Ba<sub>3</sub>N<sub>3</sub>V (Cmcm) | AK13 | m<sub>h</sub>* (harmonic average over directions) 2.093 m₀